Compound, Space group, System, Method, Remark, Result
HfGe2O6, P-31m, -, DFT (PBEsol), without LO-TO splitting, highest zone-center phonon 752 cm-1
NaB3C2N2, P-6, -, r2SCAN meta-GGA, -, magnetic moment 0.00 μB/atom
Mg2MnTiN4, P2/m, -, DFT (PBEsol), -, formation energy -1.04 eV/atom
PdTiF6, R-3, "(01-12) facet, slab: large", the study of adsorption in HSE06 (starting from r2SCAN's structures), -, adsorption energy of H by HSE06 0.11 eV
Li2SbF5, Cm, -, HSE06 hybrid DFT, -, computed band gap 6.55 eV
CaCo3V4O12, P1, -, r2SCAN+U, -, volume 9.9 Å³/atom
Tm6C3Te2, C2/m, "neutral V_Te, Te-rich", r2SCAN+rVV10, -, formation energy 3.56 eV
LuCuO2, R-3m, neutral V_O, r2SCAN meta-GGA, -, change of the net moment by a vacancy 0.00 μB